hexagonal ordered Ba₀.₇₅Sr₀.₂₅ (space group P-6m2), (11-20) surface, 6.4-Å-thick slab
functional: r2SCAN meta-GGA
surface energy per unit area: 0.34 J/m²

vanadium dioxide(R), (110) surface, 9.6-Å-thick slab
functional: GGA-PBEsol
surface energy per unit area: 0.57 J/m²

tetragonal MnCo₅Zn₂ (space group I4/mmm), (100) surface, 6.0-Å-thick slab
functional: SevenNet-l3i5 (machine-learned potential)
surface energy per unit area: 1.44 J/m²

Co2Cu2Al (space group I4/mmm), (001) surface, 7.1 Å film
functional: HSE06 hybrid DFT
remark: doubtful: it includes the strain energy of another functional's geometry
surface energy per unit area: 1.59 J/m²

orthorhombic Ca₃InN₃ (space group Cmcm), (001) surface, 7.5-Å-thick slab
functional: vdW-DF-C09
remark: doubtful: it includes the strain energy of another functional's geometry
surface energy per unit area: 0.90 J/m²

orthorhombic Rh₅Al (space group Cmmm), (010) surface, 11.4-Å-thick slab
functional: PET-OMat-S (machine-learned potential)
surface energy per unit area: 2.25 J/m²

tetragonal TiNi₂Cu (space group P4/mmm), (110) surface, 10.7-Å-thick slab
functional: r2SCAN meta-GGA
surface energy per unit area: 1.85 J/m²

monoclinic Sr₂AuIn₃ (space group Cm), (010) surface, 9.7-Å-thick slab
functional: HSE06 hybrid DFT
remark: doubtful: it includes the strain energy of another functional's geometry
surface energy per unit area: 0.73 J/m²

rhombohedral BaCuZn₂ (space group R3m), (11-20) surface, 4.3-Å-thick slab
functional: r2SCAN meta-GGA
surface energy per unit area: 0.77 J/m²

tetragonal HfZr₂Ag (space group P4/mmm), (110) surface, 6.7-Å-thick slab
functional: GGA-PBEsol
surface energy per unit area: 1.85 J/m²

stishovite (silicon dioxide) (space group P4₂/mnm), (001) surface, 9.4-Å-thick slab
functional: r2SCAN meta-GGA
surface energy per unit area: 2.95 J/m²
experiment: SiO2 (phase not stated): mean surface energy = 0.287 J/m²

In4GaTe3Se2 (space group R-3m), (11-20) surface, 8.4 Å film
functional: HISS
remark: doubtful: it includes the strain energy of another functional's geometry
surface energy per unit area: 0.16 J/m²

cubic BaNiSb (space group P2₁3), (001) surface, 13.6-Å-thick slab
functional: r2SCAN meta-GGA
surface energy per unit area: 0.64 J/m²

triclinic ordered Mg₂In₂.₅Ga₀.₅ (space group P-1), (001) surface, 13.5-Å-thick slab
functional: PET-OMat-S (machine-learned potential)
surface energy per unit area: 0.49 J/m²

tetragonal Sc₅Co₄Pd (space group P4/mmm), (101) surface, 9.1-Å-thick slab
functional: DFT-LDA
remark: doubtful: it includes the strain energy of another functional's geometry
surface energy per unit area: 2.48 J/m²

monoclinic ordered AlP₀.₄As₀.₆ (space group C2), (100) surface, 17.7-Å-thick slab
functional: BEEF-vdW
remark: doubtful: it includes the strain energy of another functional's geometry
surface energy per unit area: 1.56 J/m²

tetragonal LaY₄Ag (space group P4/mmm), (110) surface, 10.1-Å-thick slab
functional: HISS+SOC
remark: doubtful: it includes the strain energy of another functional's geometry
surface energy per unit area: 0.86 J/m²

tetragonal CaAu₂Si₂ (space group I4/mmm), (100) surface, 12.9-Å-thick slab
functional: r2SCAN meta-GGA
surface energy per unit area: 0.98 J/m²

tetragonal HfTa₅Mo₄ (space group P4/mmm), (101) surface, 12.6-Å-thick slab
functional: MS-B86bl
remark: doubtful: it includes the strain energy of another functional's geometry
surface energy per unit area: 2.95 J/m²

Ba2Ca3Ag2 (space group C2/m), (001) surface, 8.8 Å film
functional: mBEEF
remark: doubtful: it includes the strain energy of another functional's geometry
surface energy per unit area: 0.47 J/m²

γ-zirconium monohydride (space group P4₂/mmc), (101) surface, 5.4-Å-thick slab
functional: DFT-LDA
surface energy per unit area: 1.84 J/m²

rhombohedral Mg₂Pb₃S₃Se₂ (space group R3m), (11-20) surface, 6.0-Å-thick slab
functional: MS2
remark: doubtful: it includes the strain energy of another functional's geometry
surface energy per unit area: 0.60 J/m²

BaCu2Se2 (space group Pnma), (010) surface, 8.3 Å film
functional: r2SCAN meta-GGA
surface energy per unit area: 0.57 J/m²

trigonal Cs₂FeF₆ (space group P-3m1), (11-20) surface, 9.1-Å-thick slab
functional: PET-OMat-S (machine-learned potential)
surface energy per unit area: 0.24 J/m²

tetragonal Np₂Rh₂In (space group P4/mbm), (100) surface, 7.5-Å-thick slab
functional: PET-OMat-S (machine-learned potential)
surface energy per unit area: 1.29 J/m²

orthorhombic Fe₃Ni₂ (space group Pmna), (100) surface, 6.0-Å-thick slab
functional: DFT-LDA
remark: doubtful: it includes the strain energy of another functional's geometry
surface energy per unit area: 2.76 J/m²

monoclinic ordered YSc₁.₅Ga₀.₅N₃ (space group C2/m), (100) surface, 20.6-Å-thick slab
functional: SCAN
remark: doubtful: it includes the strain energy of another functional's geometry
surface energy per unit area: 0.97 J/m²

trigonal TlNiGaF₆ (space group P312), (11-20) surface, 7.8-Å-thick slab
functional: HSE06 hybrid DFT
surface energy per unit area: 0.42 J/m²

monoclinic CsPdTe (space group C2/m), (010) surface, 4.6-Å-thick slab
functional: GGA-PBEsol
surface energy per unit area: 0.59 J/m²

cubic TiMnRuAl (space group F-43m), (110) surface, 4.2-Å-thick slab
functional: PET-OMat-S (machine-learned potential)
surface energy per unit area: 2.05 J/m²

NiRhF6 (space group R-3), (10-10) surface, 4.3 Å film
functional: GGA-PBEsol
surface energy per unit area: 0.69 J/m²

Mo3Ru2Ni (space group P-6m2), (11-20) surface, 6.8 Å film
functional: r2SCAN meta-GGA
surface energy per unit area: 2.67 J/m²